DFT results

With r2SCAN meta-GGA, we obtain for La3NiGa2 (Pnma) a Drude plasma frequency of 1.85 eV, a r.m.s. Fermi speed of 2.22 ×10⁵ m/s, a resistivity–mean free path product (ρλ) of 34.4 ×10⁻¹⁶ Ω m², a minimum unscreened plasma frequency of 1.31 eV, a highest plasma frequency ωp in any direction of 2.28 eV and an electrical resistivity times electron mean free path (ρ·λ) for transport along the best axis of 23.2 ×10⁻¹⁶ Ω m².
With r2SCAN meta-GGA, we obtain for Sr3PdAu2 (Cmmm) a Drude plasma frequency of 4.74 eV, a r.m.s. Fermi speed of 6.59 ×10⁵ m/s, a resistivity–mean free path product (ρλ) of 15.5 ×10⁻¹⁶ Ω m², a minimum unscreened plasma frequency of 4.56 eV, a highest plasma frequency ωp in any direction of 4.95 eV and an electrical resistivity times electron mean free path (ρ·λ) for transport along the best axis of 14.4 ×10⁻¹⁶ Ω m².
With r2SCAN meta-GGA, we obtain for orthorhombic BiO6P2 (Cmcm) a Drude plasma frequency of 1.78 eV, a r.m.s. Fermi speed of 5.94 ×10⁵ m/s, a resistivity–mean free path product (ρλ) of 107 ×10⁻¹⁶ Ω m², a minimum unscreened plasma frequency of 0.10 eV, a highest plasma frequency ωp in any direction of 3.08 eV and an electrical resistivity times electron mean free path (ρ·λ) for transport along the best axis of 36.3 ×10⁻¹⁶ Ω m².
With r2SCAN meta-GGA, we obtain for WAl5 (P6322) a Drude plasma frequency of 4.07 eV, a r.m.s. Fermi speed of 7.89 ×10⁵ m/s, a resistivity–mean free path product (ρλ) of 24.6 ×10⁻¹⁶ Ω m², a minimum unscreened plasma frequency of 3.87 eV, a highest plasma frequency ωp in any direction of 4.17 eV and an electrical resistivity times electron mean free path (ρ·λ) for transport along the best axis of 23.1 ×10⁻¹⁶ Ω m².
With r2SCAN meta-GGA, we obtain for rhombohedral Al8Ca3Sc (R3m) a Drude plasma frequency of 4.78 eV, a r.m.s. Fermi speed of 6.51 ×10⁵ m/s, a resistivity–mean free path product (ρλ) of 14.4 ×10⁻¹⁶ Ω m², a minimum unscreened plasma frequency of 4.52 eV, a highest plasma frequency ωp in any direction of 4.91 eV and an electrical resistivity times electron mean free path (ρ·λ) for transport along the best axis of 13.6 ×10⁻¹⁶ Ω m².
Calculations on monoclinic Mo3Nb6Rh (P2_1/m) with r2SCAN meta-GGA yield a Drude plasma frequency of 4.34 eV, a r.m.s. Fermi speed of 4.42 ×10⁵ m/s, a resistivity–mean free path product (ρλ) of 12.5 ×10⁻¹⁶ Ω m², a minimum unscreened plasma frequency of 4.15 eV, a highest plasma frequency ωp in any direction of 4.54 eV and an electrical resistivity times electron mean free path (ρ·λ) for transport along the best axis of 11.7 ×10⁻¹⁶ Ω m².
Calculations on cubic Ni2Np (Fd-3m) with r2SCAN meta-GGA yield a Drude plasma frequency of 2.04 eV, a r.m.s. Fermi speed of 2.26 ×10⁵ m/s and a resistivity–mean free path product (ρλ) of 31.5 ×10⁻¹⁶ Ω m².
Calculations on hexagonal As2Mg2Ni (P6_3/mmc) with r2SCAN meta-GGA yield a Drude plasma frequency of 3.51 eV, a r.m.s. Fermi speed of 3.50 ×10⁵ m/s, a resistivity–mean free path product (ρλ) of 17.2 ×10⁻¹⁶ Ω m², a minimum unscreened plasma frequency of 3.35 eV, a highest plasma frequency ωp in any direction of 3.58 eV and an electrical resistivity times electron mean free path (ρ·λ) for transport along the best axis of 16.1 ×10⁻¹⁶ Ω m².
Calculations on rhombohedral Ba8PdPt3 (R-3m) with r²SCAN+rVV10 yield a Drude plasma frequency of 2.47 eV, a r.m.s. Fermi speed of 4.77 ×10⁵ m/s, a resistivity–mean free path product (ρλ) of 39.3 ×10⁻¹⁶ Ω m², a minimum unscreened plasma frequency of 2.47 eV, a highest plasma frequency ωp in any direction of 2.48 eV and an electrical resistivity times electron mean free path (ρ·λ) for transport along the best axis of 38.0 ×10⁻¹⁶ Ω m².
With r2SCAN meta-GGA, we obtain for orthorhombic GaGeLaSn (Pmmm) a Drude plasma frequency of 6.24 eV, a r.m.s. Fermi speed of 9.29 ×10⁵ m/s, a resistivity–mean free path product (ρλ) of 12.4 ×10⁻¹⁶ Ω m², a minimum unscreened plasma frequency of 5.53 eV, a highest plasma frequency ωp in any direction of 6.78 eV and an electrical resistivity times electron mean free path (ρ·λ) for transport along the best axis of 11.0 ×10⁻¹⁶ Ω m².
Calculations on monoclinic AgSe7Te4 (Cm) with r²SCAN+rVV10 yield a Drude plasma frequency of 1.55 eV, a r.m.s. Fermi speed of 2.73 ×10⁵ m/s, a resistivity–mean free path product (ρλ) of 61.7 ×10⁻¹⁶ Ω m², a minimum unscreened plasma frequency of 1.06 eV, a highest plasma frequency ωp in any direction of 1.93 eV and an electrical resistivity times electron mean free path (ρ·λ) for transport along the best axis of 42.0 ×10⁻¹⁶ Ω m².
With r²SCAN+U+rVV10, we obtain for hexagonal Cl12K5V3 (P-62m) a Drude plasma frequency of 0.46 eV, a r.m.s. Fermi speed of 0.74 ×10⁵ m/s, a resistivity–mean free path product (ρλ) of 178 ×10⁻¹⁶ Ω m², a minimum unscreened plasma frequency of 0.09 eV, a highest plasma frequency ωp in any direction of 0.79 eV and an electrical resistivity times electron mean free path (ρ·λ) for transport along the best axis of 61.4 ×10⁻¹⁶ Ω m².